Computed values

We ran r2SCAN meta-GGA on the 193Ir Mössbauer spectrum of Nb$_{5}$Ir in Cmmm and found that its isomer shift against Ir metal (Ir) is 1.47 mm/s.